compound; space group; case; method; result
orthorhombic CaMgCo2Al8; Cmmm; +2% biaxial strain in the (001) plane, other dimensions held; PET-OMat-S (machine-learned potential); "total energy per atom referenced to zero strain 7.087 meV/atom; average in-plane normal stress (+ tensile, − compressive) 3.022 GPa"
VSe2; -; sheet, on the lattice of VS2; GGA-PBE; wavenumber of the lowest-lying optical phonon at the Brillouin zone centre (negative if imaginary) 141.3 1/cm
TiHf2NbO8; Cmm2; -; PET-OMat-S (machine-learned potential); volume 12 A^3/atom
BaPb3; R-3m; -0.75% biaxial strain in the (0001) plane; r2SCAN meta-GGA; lattice strain Δd/d_0 of the (0001) planes 0.422 %